DFT-HSE06 run on α-GaN, Ir in an interstitial position (Ir_i), charge 0, spin 1/2, about Cs symmetry, nucleus: Ga with 2 N at 1.85 to 1.88 Å and 1 Ir at 2.21 Å, 2.21 Å from the atom with the most spin finished: ⁶⁹Ga quadrupole coupling constant = 120 MHz, quadrupolar asymmetry parameter ηQ = 0.14, Voronoi atomic spin population ρ = -0.011 electrons, local s-channel spin population (PAW-sphere projection) = -0.002 electrons, l = 1 component of the spin population in the atom's PAW sphere = -0.007 electrons, d-projected spin magnetization within the atom's PAW sphere = -0.001 electrons
r²SCAN on HSE06 geometries run on monoclinic Ga2O3, C–Li defect pair (CO–LiGa), charge +1, spin 1/2, on the Ga site with 6 O at a mean 2.00 Å and the O site with 4 Ga at a mean 2.01 Å, about Cs symmetry, nucleus: Ga with 5 O at 1.91 to 2.00 Å, 3.41 Å from the atom with the most spin, mean of 2 alike (remark: this charge is never the stable one) finished: ⁶⁹Ga quadrupole coupling constant = 37.5 MHz, Voronoi atomic spin population ρ = 0.004 electrons
DFT-HSE06 run on InGaZnO4 in P2/m, N–N defect pair (NO–NO), Ga and Zn ordered in rows, charge +1, spin 1/2, on the O site with 2 Ga and 2 Zn at a mean 1.99 Å and the O site with 2 Ga and 2 Zn at a mean 1.99 Å, about C2h symmetry, nucleus: Ga with 3 O at 1.80 to 1.87 Å and 1 N at 1.85 Å, 1.85 Å from the atom with the most spin, mean of 2 alike finished: ⁶⁹Ga quadrupole coupling constant = -22.2 MHz, quadrupolar asymmetry parameter ηQ = 0.47, Voronoi atomic spin population ρ = 0.003 electrons, local s-channel spin population (PAW-sphere projection) = -0.003 electrons, l = 1 component of the spin population in the atom's PAW sphere = -0.003 electrons, d-projected spin magnetization within the atom's PAW sphere = 0.005 electrons
PBEsol on HSE06 geometries run on bixbyite In2O3 in Ia-3, C–Ga defect pair (CO–GaIn), charge +3, spin 1/2, on the In site with 6 O at a mean 2.19 Å, about C1 symmetry, nucleus: Ga with 3 O at 1.85 to 1.86 Å and 1 C at 1.91 Å, part of the defect, 3.31 Å from the atom with the most spin (remark: probably depends on the cell's size) finished: ⁶⁹Ga quadrupole coupling constant = 37.2 MHz, Voronoi atomic spin population ρ = 0.016 electrons
PBEsol on HSE06 geometries run on m-ZrO2, Ga–Ge defect pair (GaZr–GeZr), charge 0, spin 1/2, about C1 symmetry, nucleus: Ga with 4 O at 1.89 to 1.94 Å, part of the defect, 2.46 Å from the atom with the most spin (remark: a lower, rearranged state exists) finished: ⁶⁹Ga quadrupole coupling constant = 31.6 MHz, Voronoi atomic spin population ρ = -0.006 electrons